{"compound": "Al3Cu2NiHfSc2", "space_group": "Amm2", "method": "GGA-PBEsol", "density of electronic states g(E) within roughly 0.2 eV on either side of the Fermi level [states/eV per atom]": 0.574}
{"compound": "VTiCdO4", "space_group": "Cm", "system": "in the MnTiVO4 lattice", "method": "EV93", "density of electronic states g(E) within roughly 0.2 eV on either side of the Fermi level [states/eV per atom]": 0.295, "spin polarisation near the Fermi level [%]": 41.53, "largest single-site spin moment (m_max) [Bohr magnetons]": 2.125}
{"compound": "AlGa3PSb3", "space_group": "R3m", "method": "r²SCAN", "ΔHf [eV atom⁻¹]": -0.26}
{"compound": "Co3Zr2Y", "space_group": "P4/mmm", "method": "MACE-MPA-0 (machine-learned potential)", "frequency of the lowest Γ-point optical mode (negative values denote imaginary frequencies) [cm^-1]": 58.24}
{"compound": "Pt10TiTa", "space_group": "C2/m", "method": "r²SCAN", "volume [Å³/atom]": 15.4}
{"compound": "Pt3AgIn2", "space_group": "P4/mmm", "method": "LDA", "volume [Å³/atom]": 16.3}
{"compound": "PbCa4SeI2", "space_group": "P2/m", "method": "SevenNet-0 (machine-learned potential)", "remark": "doubtful: it relaxed to a cell whose proportions differ from the given one's by over 8%", "ΔHf [eV atom⁻¹]": -1.28}
{"compound": "GaBN2", "space_group": "P-6m2", "method": "r²SCAN+D3(BJ)", "calculated band gap [eV]": 1.67}